formula	space group	system	theory	remark	result
Si atom adsorbed on the Mo/Si-terminated C11b-MoSi2(103) surface	-	surface reconstruction not considered	r2SCAN meta-GGA	not checked against measurements; may include the magnetism of the slab's underside; this ideal face wouldn't be stable in equilibrium	Vineyard attempt frequency (across [010]) 11 THz; magnitude of the saddle's imaginary frequency (across [010]) 4.8 THz
amorphous phase of InGaZnO4 (3 K/ps quench)	-	Ga atom (neighbours O at 1.83, 1.86, 1.88 and 1.91 Å; nearest metal Ga at 2.84 Å; 2.13 Å from the defect) at an O vacancy (charge +2; the missing O was bonded to 1 Ga and 2 Zn; nearest metals Zn at 2.1 Å, Ga at 2.1 Å, Zn at 2.9 Å, In at 2.9 Å and Ga at 3.1 Å)	r2SCAN meta-GGA	such values missed their lab check; a learned potential made the glass; includes a lasting rearrangement of the glass	quadrupole coupling C_Q of ⁷¹Ga 30.2 MHz; field-gradient asymmetry η 0.42
decomposition of CH3CH2I* to CH2CH2I* + H* over Rh(111) in the presence of coadsorbed cyclopentadienyl (Cp) at 1.9 nm⁻²	-	1.57 nm² surface supercell	optB88-vdW//rev-vdW-DF2	the same calculation in rev-vdW-DF2 missed its lab check on clean surfaces' barriers; any barrier to entering the layer is left out; only an estimate, as no saddle converged; further bonds break past the saddle	energy of the transition state relative to the gas-phase reactant -0.27 eV
Nb4N3	I4/mmm	Mg on Nb's site, the lowest of the inequivalent sites, rich limits set by the pure elements or spontaneous vacancies, ignoring other compounds	optB86b-vdW on r²SCAN geometries	not checked against measurements	solution energy (Nb-rich, Mg from bulk Mg) 0.32 eV; solution energy (N-rich, Mg from bulk Mg) -1.69 eV
HfZrO4	Pc	aluminum–carbon defect pair (Al_Hf–C_O), polar orthorhombic phase, Hf and Zr in alternate (001) planes, charge 0, spin 1/2, on the O site with 2 Hf and 1 Zr at a mean 2.11 Å, about C1 symmetry, nucleus: O with 2 Zr at 2.03 to 2.15 Å and 1 Hf at 2.07 Å, 2.74 Å from the atom with the most spin	HSE06 hybrid DFT	-	net p spin on the atom (in its PAW sphere) 0.021 electrons
a-InZnO (In:Zn = 1:5)	-	O atom (bonded to 4 Zn; 2.72 Å from the defect) at interstitial H (charge -1; as a hydroxyl; nearest metals Zn at 2.4 Å, Zn at 2.4 Å, Zn at 2.4 Å, Zn at 2.6 Å and Zn at 2.7 Å)	HSE06 on r²SCAN geometries	such values missed their lab check; a learned potential made the glass; metals trap two of the electrons, and in HSE06 such forms are almost never as stable as charge +1; includes a lasting rearrangement of the glass	quadrupole coupling C_Q of ¹⁷O -2.19 MHz
hydroxylated monoclinic HfO2(-111) slab carrying 2.3 terminal OH groups, 2.3 bridging OH groups and 2.3 H2O molecules per square nanometer of surface	-	surface O atom (bonded to H and Hf, and to Zr of the adsorbate; 0.1 Å below the adsorbate-free surface's top heavy atom; one of 2 alike) beside the adsorbed product of the step O-H* + ZrCp(NMe2)3 → O-Zr(C5H5)(NMe2)2* + HNMe2, adsorbed at an areal density of 0.76/nm²	r²SCAN+rVV10	the product may have lower forms	bond length O-H 0.97 Å; bond length O-Hf 2.15 Å; bond length O-Zr (to the adsorbate) 2.17 Å
initially bare W(110), after adsorbing 3.5 N per nm²	-	reaction N(g) → N(surface), 0.85 nm² cell	rev-vdW-DF2//r²SCAN+rVV10	r2SCAN+rVV10 missed its lab check	mean reaction energy (from zero up to this coverage) -7.23 eV
wurtzite AlN	P63mc	P on N's site, net spin 0 μB at charge +2 and 1 μB at charge +1, in a metastable form at charge +2	DD-r²SCAN	a lower electronic state was found; such values missed their lab check	relaxation energy (charge +2, from the geometry of charge +1) 1.14 eV; relaxation energy (charge +1, from the geometry of charge +2) 3.33 eV
one N atom on free-standing monolayer h-BN with a four-atom hole (one N and its three neighbours) whose 6 rim atoms are replaced by O	-	-	r²SCAN+rVV10	not checked against measurements	further energy gain over its best ordinary site (at a site where it displaces an atom of the sheet, at coarser settings) 0.93 eV
the reaction Ru(acac)2(CO)2* → Ru(CH3C(O)CHC(CH2)O)(acac)(CO)2* + H* on Ru(10-11)	-	acac: acetylacetonate	r²SCAN+rVV10//rev-vdW-DF2	this method puts whole depositions too far uphill	reaction energy (each species adsorbed separately) -0.92 eV
vertically stacked bilayer of HfSSe over SnS2 (HfSSe ordered S-Hf-Se from below) in AbC AbC stacking	-	anion positions in capital letters, lowest plane first, strained to remove the lattice mismatch	r²SCAN+rVV10	not checked against measurements	interlayer spacing between the facing atomic planes 3.040 Å; electrostatic potential step (vacuum above minus below) -3.0 mV; interlayer shear mode of rigid layers 16.7 cm-1; interlayer breathing mode of rigid layers 30.8 cm-1; electron transfer from the lower layer to the upper -1.59 ×10¹² cm⁻²
rhombohedral Pb2ZrTiO6	R3m	germanium replacing titanium (Ge_Ti)	DD-RSH-CAM	this charge state isn't settled	displacement of the Ge atom from the lattice site (charge +2) 0.19 Å
perovskite-phase SrZrO3 with Al occupying 1 of the Zr sites and F occupying 1 of the O sites in 8 formula units	-	most stable configuration found, fully relaxed, P1 symmetry, pseudocubic a ≤ b ≤ c	DFT (PBEsol)	the same calculation in PBEsol on the r2SCAN+rVV10 structure missed its lab check	optical permittivity along a 4.50; optical permittivity along b 4.51; optical permittivity along c 4.45
zinc substituting for hafnium near the interface of amorphous HfO2 on amorphous In3GaZn2O8	-	site in the amorphous HfO2 film, 1.7 Å off interface 2, CN = 6 (O)	HSE06 hybrid DFT	one site in one model	net spin moment (charge state -2) 0.00 μB; length of the Zn atom's shortest bond, to O (charge state -2) 1.917 Å; intrinsic atomic orbital (IAO) charge of the Zn atom (charge state -2) 1.51 e
reaction Cu(hfac)(cod)* + O* → Cu(cyclo[CH2CH2CHCHCH2CHCHCH])(hfac)* + OH* on Cu(111)	-	cod: 1,5-cyclooctadiene, hfac: hexafluoroacetylacetonate	rev-vdW-DF2	-	C-H distance in the transition state (breaking bond) 1.39 Å; H-O distance in the transition state (forming bond) 1.24 Å; magnitude of the transition state's imaginary frequency (rigid slab) 1390 cm-1; net Bader charge on the adsorbate in the transition state -1.10 e; zero-point correction to the forward barrier -0.22 eV
C-type (bixbyite) In2O3(111) without adsorbates	-	surface In atom (bonded to 5 O, and to O of the adsorbate; 1.0 Å below the adsorbate-free surface's top heavy atom; one of 2 alike) beside intact adsorbed acetylacetone (enol), adsorbed at an areal density of 0.56/nm²	r²SCAN ΔSCF on r²SCAN+rVV10 geometries	at best metastable, as a reacted form is lower	core-level In 3d5/2 binding-energy shift (relative to the substrate's own line) 0.08 eV; initial-state part of the In 3d5/2 shift (relative to the substrate's own line) -0.08 eV; final-state (screening) part of the In 3d5/2 shift (relative to the substrate's own line) 0.16 eV
rutile (TiO2)	-	iron replacing titanium (Fe_Ti), N↑ − N↓ equivalent to 4 μB at q = 0 and 5 μB at q = -1	HSE06 hybrid DFT	depends on the cell's size; the host also self-traps holes; such energies were too low in their lab check	vertical photoionization energy (hole release from charge 0) 1.96 eV
monoclinic ZrO2	P21/c	Mg on Zr's site, net spin 2 μB at charge +2 and 1 μB at charge +1	HISS	the same atoms are lower as another defect; such values missed their lab check	relaxation energy (charge +2, from the geometry of charge +1) 1.07 eV; Huang Rhys factor (charge +2, from the geometry of charge +1) 26; effective phonon energy (charge +2, along the +2/+1 configuration coordinate) 35 meV; relaxation energy (charge +1, from the geometry of charge +2) 1.46 eV; Huang Rhys factor (charge +1, from the geometry of charge +2) 35; effective phonon energy (charge +1, along the +2/+1 configuration coordinate) 37 meV
Si2N2O with an amorphous structure	-	reaction Si-N + CH3OH → Si-OCH3 + H-N of one molecule with one Si-N bond, single site selected for low ETS, d(Si–N) = 1.72 Å, attacked Si bonded to 1 O + 3 N, leaving N to 3 Si, ∠Si–N–Si = 87° and 122° from this bond	r²SCAN on r²SCAN+rVV10 geometries	barely checked against measurements; a learned potential made the glass; probably about 0.2 eV too low, to judge by coupled cluster on molecules; the attacked bond doesn't fully break	transition-state energy (relative to the free gas and the empty glass) 1.42 eV; activation barrier (from the molecule's lowest state beside the bond) 1.05 eV
2H-WSe2	P63/mmc	Ti on W's site, net spin 0 μB at charge 0 and 1 μB at charge -1	HSE06 hybrid DFT	the spin is unsure	transition level above valence band (0/-1) 0.16 eV; transition level below conduction band (0/-1) 1.28 eV
TiH2I2 + SiH4 → TiH3I + SiH3I (gas-phase ligand exchange)	-	-	collision-limit rate theory on PBE0-D3(BJ)//ωB97X-D3(BJ)	not checked against measurements; no saddle was found, and the real rate may be far lower; the pair may lose H2 instead	log10 of an upper bound on the rate constant in cm³ molecule⁻¹ s⁻¹ (100 °C, high-pressure limit) -25.9; log10 of an upper bound on the rate constant in cm³ molecule⁻¹ s⁻¹ (200 °C, high-pressure limit) -22.2; log10 of an upper bound on the rate constant in cm³ molecule⁻¹ s⁻¹ (300 °C, high-pressure limit) -19.8; log10 of an upper bound on the rate constant in cm³ molecule⁻¹ s⁻¹ (400 °C, high-pressure limit) -18.0
Si4O5N2/Si(001) interface	-	Si atom (bonded to 3 O at 1.59 to 1.73 Å and 1 N at 1.68 Å; 1.8 Å from the defect's centre; 1.4 Å into the amorphous Si4O5N2 from the interface) at an N vacancy (charge +1; 1.9 Å into the amorphous Si4O5N2 from the interface) in a stack	HSE06 hybrid DFT	one small model of the interface; atoms move off their sites	intrinsic-atomic-orbital (IAO) charge of Si (ground state) 1.72 e
ZnTe	F-43m	P on Te's site, charge -1, no free-carrier scattering, 1e20 defects/cm³, 300 K, relaxation-time approximation	PBEsol (partly with r²SCAN force constants) + T-matrix and Boltzmann transport	the same calculation in r2SCAN missed its lab check on dopants that give free carriers; the defect's scattering is probably a little low	phonon frequency (below which 50% of the heat is carried) 0.89 THz; phonon mean free path (below which 50% of the heat is carried) 500 nm